compound  space group  case  experiment  method  remark  result
gupeiite (triiron silicide)  -  -2.4% uniaxial strain along [001]  unstrained Fe3Si (D0_3 (AlFe3 type), Fm-3m): saturation moment per atom = 1.21 μB (6.5 K)  HISS  -  net spin moment 2.1 μB/atom
trigonal Ti<sub>6</sub>O  P-31m  +3.6% uniaxial strain along [0001]  -  GFN1-xTB (tight binding)  without LO-TO splitting  ω<sub>max</sub>(Γ) 303 cm⁻¹
monoclinic ZrTiS<sub>6</sub>  Pm  +1.8% shear strain between [010] and [001]  -  DD-RSH-CAM  -  calculated bandgap 1.6 eV
cubic NiCuAl<sub>2</sub>  Fm-3m  -  -  DFT-r2SCAN  -  formation energy per atom -0.5 eV/atom
monoclinic Cu<sub>4</sub>Zr<sub>2</sub>Se<sub>3</sub>S<sub>3</sub>  Cm  -3% biaxial strain in the (001) plane  -  rev-vdW-DF2  -  calculated minimum direct energy gap 0.377 eV
HfSe5  Cmcm  -  -  PET-OMAD-S+D3(BJ) (machine-learned potential)  -  formation energy per atom -0.7 eV/atom
orthorhombic Cs<sub>4</sub>Au<sub>2</sub>BiSb  Amm2  -  -  DFT-HSE06  without LO-TO splitting  ω<sub>max</sub>(Γ) 163 cm⁻¹
hexagonal IrCuAl<sub>2</sub>  P6<sub>3</sub>mc  -  -  DFT-HSE06  -  D(E) averaged from about 0.2 eV below to about 0.2 eV above E<sub>F</sub> 0.362 states/eV per atom
orthorhombic potassium cyanide  Pmmn  -  -  vdW-DF-cx  -  cell volume per atom 23 Å³/atom
cubic Al<sub>3</sub>GaN<sub>4</sub>  P-43m  -  -  r²SCAN+D3(BJ)  doubtful: it includes the strain energy of another functional's geometry  energy of mixing ΔE<sub>mix</sub> (reference states: AlN and GaN, both in space group F-43m) -0.093 meV per atom
Cd2HgZnSe3S  Pmm2  -  -  DFT (LDA)  -  cell volume per atom 25 Å³/atom
tetragonal LuVSe<sub>4</sub>  I4<sub>1</sub>/a  -  -  DFT-r2SCAN  -  cell volume per atom 24 Å³/atom